Simulation summary

In<sub>3</sub>BP<sub>3</sub>Sb (space group P3m1, #156) by TPSS → computed VBM–CBM gap 0.00 eV
Mg3BeS4 (space group R-3m) by r2SCAN meta-GGA → computed min. direct gap 3.315 eV
ordered Ga<sub>0.75</sub>Al<sub>0.25</sub>P<sub>0.5</sub>Sb<sub>0.5</sub> (space group R3m, #160), uniaxial strain ε = +2.4% along [11-20] by DFT (PBEsol) → strain energy 3.594 meV/atom, longitudinal stress in uniaxial tension (+) or compression (−) 2.021 GPa
RaMgPH (space group P3m1), -1% biaxial strain in the (0001) plane by r2SCAN meta-GGA → computed min. direct gap 2.677 eV
CoAuIn (space group Imma, #74) by DFT (PBEsol) → compression modulus 128 GPa
TiTaRuAl<sub>5</sub> (space group P4/mmm, #123) by DFT (PBEsol) → C<sub>33</sub> 230.8 GPa, C<sub>44</sub> 90.19 GPa, VRH Poisson's ratio 0.285
HfSeTe (space group P3m1, #156), uniaxial strain ε = +2.4% along [11-20] by r2SCAN+D3(BJ) → average volume per atom 28.4 A^3/atom
SnSiO4 (space group Cmmm) by r2SCAN meta-GGA → average volume per atom 9.8 A^3/atom
Y2ScInN4 (space group I4/mmm) by DFT (PBEsol) → compression modulus 176 GPa
half-Heusler TaIrSn by DFT-LDA (remark: without LO-TO splitting) → ω<sub>max</sub>(Γ) 201 1/cm
Hf<sub>2</sub>Si<sub>3</sub>C<sub>5</sub> (space group I-4m2, #119) by r2SCAN meta-GGA → crystallographic density D<sub>x</sub> 6.697 g/cm3, average nearest-neighbor distance ⟨d<sub>NN</sub>⟩ 1.982 angstrom, a 3.243 angstrom, c lattice constant 23.63 angstrom, average Hf-site bond length (4 nearest neighbors) 2.129 angstrom
TiTeSe4 (space group C2/m) by r2SCAN+D3(BJ) (remark: without LO-TO splitting) → ω<sub>max</sub>(Γ) 267 1/cm
TiCr<sub>3</sub> (space group Immm, #71) by TM → electronic DOS in a window of about ±0.2 eV centered on the Fermi energy 0.856 states/eV per atom, average v<sub>F</sub> 3.366 10⁵ m/s
Al<sub>3</sub>Ga<sub>2</sub>N<sub>4</sub>As (space group R3m, #160) by SOGGA11 → computed VBM–CBM gap 0.00 eV
In<sub>2</sub>GeS (space group R-3m, #166) by DFT-LDA → computed VBM–CBM gap 0.00 eV
Ca<sub>6</sub>Se<sub>3</sub>Te<sub>2</sub>S (space group C2/m, #12) by DFT-LDA → transverse elastic wave velocity in the polycrystal 2.954 km s⁻¹, Debye temperature derived from elastic moduli 328.7 K